Calculated properties

* a-InGaZnO₄, Zn atom (bonded to 5 O; 3.06 Å from the defect) at an O vacancy holding one H (charge +1; as H on metal; the missing O was bonded to 1 In and 2 Zn; nearest metals Zn at 2.0 Å, In at 2.1 Å, Zn at 2.3 Å, Ga at 2.8 Å and Ga at 3.0 Å): r²SCAN (remark: not checked against measurements; a learned potential made the glass; without the cell's charged background, about 0.2 eV higher per unit of positive charge; with the core hole its sign may differ) Zn 1s BE shift (initial state only) vs. mean Zn BE of the defect-free film 0.08 eV, Zn 1s BE shift (initial state only, same atom, defective minus pristine) 0.04 eV
* Cl diffusion toward the bulk at the Ru(0001) surface, 1.7 Cl atoms/nm², from its most stable site on the surface to that 2.15 to 4.3 Å deep: rev-vdW-DF2 (remark: not checked against measurements; rough, as the saddle is mainly a motion of other atoms; the saddle leads to a state with a displaced host atom) kinetic prefactor (300 °C) 1.1e+12 s⁻¹
* amorphous phase of In-Ga-Zn-O with 5:1:6 cation stoichiometry, In atom (neighbours O at 2.04, 2.12, 2.17, 2.21 and 2.25 Å; nearest metal In at 3.13 Å; 3.01 Å from the defect) at an O vacancy holding one H (charge 0; as H on metal; the missing O was bonded to 3 In and 1 Ga; nearest metals In at 2.2 Å, Ga at 2.5 Å, In at 2.7 Å, In at 2.9 Å and Zn at 3.4 Å): r²SCAN (remark: not checked against measurements; a learned potential made the glass; it may ionize in a larger cell; this method's Ga and In couplings were 30 to 70% too small in two measured radicals; the isotropic part lacks core polarization; this form is never the stable one in HSE06) A_iso(¹¹⁵In) 97.0 MHz, ¹¹⁵In HFCC (smallest-magnitude principal component) 94.0 MHz, intermediate-magnitude principal value of the ¹¹⁵In hyperfine tensor 94.0 MHz, ¹¹⁵In hyperfine coupling tensor principal component (largest in magnitude) 104 MHz
* Si (silicon), (As_Si + Clᵢ) complex, charge state 0, Cs symmetry: r²SCAN defect bond length d_Cl-Si from a single-k-point calculation in the 64-site supercell 2.061 Å, total spin moment m_spin 0 Bohr magnetons